{"formula": "ordered Hf₀.₅Zr₀.₅O₂", "sg": "Pc, no. 7", "case": "defect pair of a C dopant on an O site and a Mg dopant on a Hf site, polar orthorhombic phase, Hf and Zr in alternate (001) planes, charge -1, spin 1/2, on the O site with 2 Hf and 1 Zr at a mean 2.11 Å, about C1 symmetry, nucleus: Mg with 6 O at 1.96 to 2.44 Å and 1 C at 2.33 Å, part of the defect, 2.33 Å from the atom with the most spin", "xc": "HSE06 hybrid DFT", "remark": "the isotropic part lacks core polarization", "smallest-magnitude principal value of the ²⁵Mg hyperfine tensor [MHz]": 1.57, "²⁵Mg HFC principal component Aii (middle in magnitude) [MHz]": 2.86, "principal value of A(²⁵Mg) with the greatest magnitude [MHz]": 3.15}
{"formula": "MgO", "sg": "Fm-3m", "case": "Zn on Mg's site, charge +1, spin 1/2, about D2h symmetry, nucleus: Mg with 6 O at 2.07 to 2.13 Å, 2.13 Å from the atom with the most spin, mean of 4 alike", "xc": "HSE06 hybrid DFT", "remark": "the isotropic part lacks core polarization", "smallest-magnitude principal value of the ²⁵Mg hyperfine tensor [MHz]": 0.97, "²⁵Mg HFC principal component Aii (middle in magnitude) [MHz]": 1.10, "principal value of A(²⁵Mg) with the greatest magnitude [MHz]": 1.24}
{"formula": "gallium(III) phosphide (GaP)", "case": "defect pair of a Mg dopant on a Ga site and a vacancy on the P sublattice, charge +1, spin 1/2, about C3v symmetry, nucleus: Mg with 3 P at 2.46 Å, part of the defect, 3.95 Å from the atom with the most spin", "xc": "HSE06 hybrid DFT", "remark": "this charge is never the stable one; the isotropic part lacks core polarization", "smallest-magnitude principal value of the ²⁵Mg hyperfine tensor [MHz]": -3.67, "²⁵Mg HFC principal component Aii (middle in magnitude) [MHz]": -3.67, "principal value of A(²⁵Mg) with the greatest magnitude [MHz]": -7.86}